Calculated properties

RPBE//rev-vdW-DF2 run on Al(CH3)2F* → Al(CH3)2* + F* on W(110) finished: energy of the transition state relative to the gas-phase reactant = -0.35 eV
r²SCAN run on amorphous InGaZnO4, In atom (neighbours O at 2.03, 2.10, 2.13, 2.24 and 2.25 Å; nearest metal Ga at 3.04 Å; 2.37 Å from the defect) at an O vacancy (charge +1; the missing O was bonded to 3 In and 1 Zn; nearest metals Zn at 1.8 Å, In at 2.2 Å, In at 2.4 Å, In at 2.5 Å and Zn at 3.0 Å) (remark: not checked against measurements; a learned potential made the glass; this method's Ga and In couplings were 30 to 70% too small in two measured radicals; the isotropic part lacks core polarization; this form is never the stable one in HSE06) finished: isotropic ¹¹⁵In hyperfine coupling = 120 MHz, principal ¹¹⁵In hyperfine value (smallest in size) = 113 MHz, principal ¹¹⁵In hyperfine value (middle in size) = 114 MHz, principal ¹¹⁵In hyperfine value (largest in size) = 131 MHz
r2SCAN-D4//ωB97X-D3(BJ) run on the gas-phase dissociation GeMe(NH2)3 → Ge(NH2)3 + CH3 (remark: not checked against measurements) finished: bond dissociation energy at 0 K = 2.98 eV
optB88-vdW on rev-vdW-DF2 geometries run on bare α-Al2O3(0001), ordered monolayer of the phosphonic acid C12H24F3O3P (R-PO(OH)2 → RPO3H* + H*, R = 12,12,12-trifluorododecyl, H* on a surface anion) (remark: this kind of calculation missed its lab check; at one density or more, includes a rearrangement of the surface; at one density or more, protons moved, so the layer isn't quite the equation's product) finished: packing density with the lowest energy per molecule (out of 2.56, 3.41 and 3.83) = 2.56 molecules/nm²
r2SCAN+rVV10 run on isolated Ca atom on free-standing monolayer 1H-MoS2 containing a tilt grain boundary of misorientation angle 21.8° made of 5- and 7-membered rings with S-S homoelemental bonds (remark: this method missed its lab check) finished: binding energy (at its deepest site, against the free atom, positive if bound) = 4.40 eV, energy relative to the free atom (at the transition state for passing through) = -1.48 eV, energy relative to bulk Ca (at its deepest site) = -2.16 eV, energy relative to bulk Ca (at the transition state for passing through) = 0.75 eV, energy relative to an adatom on the pristine sheet (at its deepest site) = -2.63 eV, energy relative to an adatom on the pristine sheet (at the transition state for passing through) = 0.28 eV
ωB97M-V//r2SCAN+rVV10 run on a-SiO2 (4.1 OH/nm²), reaction O-H* + Ta(NMe2)5 → O-Ta(NMe2)4* + HNMe2 (Ta(NMe2)5 = pentakis(dimethylamido)tantalum) at a full inhibitor layer of bis(dimethylamino)dimethylsilane (bound by SiMe2(NMe2)2 + H* → SiC4H12N* + C2H7N; 2.1 per nm²), less one molecule per cell,, lateral cell area: 1.45 nm² (remark: not checked against measurements; one patch of a glass that a learned potential made; the reference layer relaxed to a lower form; the slab has a lower form) finished: transition-state energy (relative to the separated reactants) = -0.51 eV, activation barrier (from the adsorbed state) = 0.46 eV, shift of the transition-state energy by the inhibitor (inhibited less uninhibited surface, each at its best site) = 0.65 eV, reaction energy (from the separated reactants to the adsorbed products) = -1.43 eV, reaction energy (from the separated reactants to the separated products) = -0.75 eV
r²SCAN run on ruthenium [P6_3/mmc, No. 194], relaxed shear on the (0001) plane in the [1-100] direction at a fixed hydrostatic pressure of −2 GPa, stress and strain measured from equilibrium at that pressure finished: true shear stress (at 17.5% shear strain) = 9.81 GPa
transition-state theory on r2SCAN+rVV10 run on a-HfO2 (6.7 OH/nm²), reaction O-[C4H12NSi]* + Hf(NEtMe)4 → O-Hf(NEtMe)3* + [C4H12NSi]NEtMe (Hf(NEtMe)4 = tetrakis(ethylmethylamido)hafnium) at a full inhibitor layer of bis(dimethylamino)dimethylsilane (bound by SiMe2(NMe2)2 + H* → SiC4H12N* + C2H7N; 1.7 per nm²), less one molecule per cell,, 10 Pa gas pressure, 1.19 nm² cell (remark: not checked against measurements; crowded by its periodic images; from a constrained structure, not a true saddle; one patch of a glass that a learned potential made; with estimated vibrations) finished: log10 of the prefactor of the reaction from the adsorbed state in s⁻¹ (250 °C) = 9.4, log10 of the rate constant of the reaction from the adsorbed state in s⁻¹ (250 °C) = -3.0
ωB97M-V/SMD//B3LYP-D4 run on attack of the F⁻ ion on Si(SiH3)3–Cl (a cluster mimicking halogen-etched silicon) with Si–Cl bond cleavage under aqueous conditions, 2 additional explicit water molecules, 1 M etchant, associative mechanism (remark: this method missed its lab check; no saddle was found, so a constrained structure stands in for it; in ωB97M-V/SMD it lies below a neighboring minimum, so is no barrier from that side) finished: Gibbs energy of the first transition state relative to the separated reactants (Si-F forms, 25 °C) = 23.0 kJ/mol
r²SCAN run on amorphous In-Ga oxide (In:Ga = 1:1), 11 non-hydroxyl O atoms (those within 4 Å of the defect) at interstitial H (charge -1; as a hydroxyl; nearest metals Ga at 2.6 Å, In at 2.6 Å, In at 2.6 Å, In at 2.7 Å and In at 3.2 Å) (remark: not checked against measurements; a learned potential made the glass; it may ionize in a larger cell; metals trap two of the electrons, and in HSE06 such forms are almost never as stable as charge +1; without the cell's charged background, about 0.2 eV higher per unit of positive charge) finished: mean initial-state O 1s binding-energy shift (relative to the same atoms without the defect) = -0.14 eV
r2SCAN+rVV10//rev-vdW-DF2 run on AlBrI2 adsorbed on the (110) facet of Al3Ta with Al as the terminating layer (remark: the same calculation in rev-vdW-DF2 missed its lab check on binding energies) finished: harmonic free energy of adsorption at 10 Pa (200 °C) = -1.31 eV, harmonic free energy of adsorption at 10 Pa (300 °C) = -1.04 eV, harmonic free energy of adsorption at 10 Pa (400 °C) = -0.77 eV
rev-vdW-DF2 run on Ti(NMe2)4 adsorbed on Mo(110), with half a layer of O in threefold hollows (2×1), coverage 0.89 per nm², reacted: split into TiC6H18N3 (on Mo and O) and C2H6N (on Mo), 1 Ti-N bond opened (remark: not checked against measurements; other products may be lower) finished: reactive adsorption energy from the gas (negative if exothermic) = -2.51 eV
r2SCAN+rVV10 run on HfF4(100) plus one HfF4 unit, reaction Hf* + 4 F* + 2 SiCl4(g) → HfF2Cl2(g) + 2 SiFCl3(g) at the added Hf atom (originally bonded to 6 F), lateral cell area of 1.52 nm² (remark: this method missed its lab check on which materials etch) finished: overall reaction energy per atom removed = 1.40 eV
optB88-vdW//rev-vdW-DF2 run on Al(C2H5)3 adsorbed on Al-terminated RuAl(100) precovered with 15.8 O per nm², simulation cell of 1.07 nm² in the surface plane (remark: the same calculation in rev-vdW-DF2 missed its lab check on clean surfaces; the surface itself rearranges; an adsorbed state may be short-lived; it may split as it lands; may include a further rebuilding of the surface) finished: adsorption energy (negative if bound) = -2.25 eV, change in adsorption energy from the clean surface (positive if weaker) = -0.56 eV
r2SCAN-D4//ωB97X-D3(BJ) run on gas-phase dissociative electron attachment e⁻ + ZnEt(SiMe3) → Zn(SiMe3)⁻ + C2H5 (remark: not checked against measurements) finished: thermochemical threshold energy at 0 K = 1.72 eV
PBEsol on r2SCAN+rVV10 geometries run on rutile cell of 8 TiO2 formula units in which hafnium replaces 1 of the titanium atoms, (110) layer lattice-matched to MoO2 by in-plane strain, Cm symmetry, axes labeled as in ideal rutile with a no longer than b (remark: not checked against measurements; for one orientation of the dopants) finished: mean Born effective charge of O along a = -2.70 e, mean Born effective charge of O along b = -2.70 e, mean Born effective charge of O along c = -3.57 e
rev-vdW-DF2//r2SCAN+rVV10 run on Si(111), with one Br on each top Si atom, etch step (*Si)2SiBr2 → the surface without it + SiBr2(g) (SiBr2 leaving; once the site has reacted with 1 HBr), 1.15 nm² cell (remark: r2SCAN+rVV10 missed its lab check on desorption; includes the strain of a crowded layer; other bonds change too) finished: reaction energy (to the separated products) = 0.40 eV, desorption energy of the gaseous product = 0.44 eV
DD-PBE0 run on F_O defect in a-Ga-Zn-O (Ga/Zn = 2/1), Ga–O bond distances of 1.89, 1.93 and 1.96 Å at this oxygen site before the defect is introduced (remark: a learned potential made the glass; not checked against measurements; one site in one model; includes a lasting rearrangement of the glass) finished: transition level below conduction band (+1/-1) = 0.55 eV
r2SCAN ΔSCF run on amorphous In-Zn oxide (In:Zn = 2:1), O atom (of those within 4 Å) whose 1s level changes most at interstitial H (charge -1) (remark: not checked against measurements; a learned potential made the glass; without the cell's charged background, about 0.2 eV higher per unit of positive charge; some sites aren't minima in HSE06; most sites probably have a lower form) finished: core-level O 1s binding-energy shift (relative to its element's mean in the defect-free film, mean over 8 sites) = -0.21 eV, core-level O 1s binding-energy shift (relative to its element's mean in the defect-free film, lowest of 8 sites) = -0.56 eV, core-level O 1s binding-energy shift (relative to its element's mean in the defect-free film, highest of 8 sites) = 0.09 eV
DD-RSH-CAM run on zinc-blende InAs [F-43m], interstitial Si (remark: a lower state may be missing; this method missed its lab check) finished: highest stable charge = 2 e, lowest stable charge = 0.00 e
PBEsol (partly with r2SCAN force constants) + T-matrix and Boltzmann transport run on zincblende zinc selenide [F-43m, No. 216], point defect Be_Zn, zero net charge (remark: the same calculation in r2SCAN missed its lab check; a lower structure may have been missed; this charge state may not be the stable one) finished: threshold defect concentration (lowering the lattice thermal conductivity at 300 K by 10%) = 7.2e+19 cm⁻³
PBE0-D3(BJ)/SMD//B3LYP-D4 run on Si–Si bond cleavage by aqueous OH⁻ at the (100)-like SiF2-Si edge site of the H-terminated Si10 cage cluster, 3 additional explicit water molecules, 1 M etchant, associative mechanism (remark: this method missed its lab check) finished: Gibbs energy of the reactant complex relative to the separated reactants (25 °C) = 35.2 kJ/mol, Gibbs energy of the first intermediate relative to the separated reactants (adduct, 25 °C) = -41.0 kJ/mol, Gibbs energy of the second intermediate relative to the separated reactants (with the bond broken and a new group on the center, 25 °C) = -32.2 kJ/mol, Gibbs energy of the third transition state relative to the separated reactants (H transfer, 25 °C) = -27.8 kJ/mol, Gibbs energy of the product complex relative to the separated reactants (25 °C) = -117.8 kJ/mol
harmonic transition-state theory on RPBE//rev-vdW-DF2 run on decomposition of adsorbed CH3CH(CH3)NC(CH3)NC(CH2)CH3 to adsorbed CH3CH(CH3)NC(CH3)N and adsorbed CH3CCH2 on Al-terminated θ-CuAl2(001) finished: log10 of the forward rate constant in s⁻¹ (200 °C) = 6.2, log10 of the forward rate constant in s⁻¹ (300 °C) = 7.6, log10 of the forward rate constant in s⁻¹ (400 °C) = 8.5, log10 of the backward rate constant in s⁻¹ (300 °C, per site at unit coverages) = -7.2
transition-state theory on ωB97M(2)//PBE0-D3(BJ) run on the gas-phase reaction BiH2Me → BiH + CH4 (remark: not checked against measurements; the products need a change of spin) finished: log10 of the high-pressure rate constant in s⁻¹ (200 °C) = -3.5, log10 of the high-pressure rate constant in s⁻¹ (300 °C) = -0.5, log10 of the high-pressure rate constant in s⁻¹ (400 °C) = 1.6
vdW-DF2 run on TiCl4 adsorbed on the clean Al(111) surface, adsorbed without dissociation, 0.91/nm² finished: shortest bond from adsorbate Ti to surface Al = 2.83 Å
rev-vdW-DF2 run on AlI adsorbed on NiAl(110) exposing both Al and Ni atoms finished: shortest bond from adsorbate Al to surface Ni = 2.35 Å, shortest bond from adsorbate Al to surface Al = 2.79 Å, Al-I bond length within the adsorbate = 2.48 Å
transition-state theory on ωB97M-V//PBE0-D3(BJ) run on gas-phase reaction SbH2(tBu) → SbH + isobutane (remark: not checked against measurements; the products need a change of spin) finished: log10 of the high-pressure rate constant in s⁻¹ (200 °C) = -6.6, log10 of the high-pressure rate constant in s⁻¹ (300 °C) = -3.1, log10 of the high-pressure rate constant in s⁻¹ (400 °C) = -0.6
rev-vdW-DF2 on r2SCAN+rVV10 geometries run on single S atom on a pristine freestanding hexagonal SiO2 bilayer (remark: barely checked against measurements) finished: binding energy (at its deepest site, against the free atom, positive if bound) = 0.29 eV
r2SCAN+rVV10//rev-vdW-DF2 run on cobalt monoboride [Pnma, No. 62] (remark: not checked against measurements) finished: formation energy = -0.31 eV per atom
HSE06 run on α-silicon nitride, point defect Ag_Si, 6c Wyckoff site, 4 N neighbors, mean distance 1.74 Å finished: distance from the Ag atom to its nearest neighbour, N (charge +1) = 1.94 Å, displacement of the Ag atom from the lattice site (charge +1) = 0.25 Å, distance from the Ag atom to its nearest neighbour, N (charge 0) = 1.96 Å, displacement of the Ag atom from the lattice site (charge 0) = 0.30 Å, distance from the Ag atom to its nearest neighbour, N (charge -1) = 1.96 Å, displacement of the Ag atom from the lattice site (charge -1) = 0.24 Å
r2SCAN ΔSCF run on Mo(110)/amorphous Al2O3/Mo(110) with an excess of 6.2 O atoms nm⁻², Mo atom (bonded to 11 Mo at 2.52 to 3.18 Å; bonded to the added Mo; in the electrode's outer plane) at Mo on Al's site (1.9 Å into the amorphous Al2O3 from the electrode's outer plane) in a stack (remark: atoms' shifts narrowly missed their lab check; one small model of the interface; the stack has a lower, rebuilt form; includes a wider rearrangement of the stack) finished: core-level Mo 3d binding-energy shift (relative to the same atom without the defect) = -0.32 eV
PBEsol on r2SCAN geometries run on an extra Al atom in amorphous TiO2, charge +3, mean over cells (remark: not checked against measurements; a learned potential made the glass) finished: barrier to migrate 10 Å from its lowest site = 2.17 eV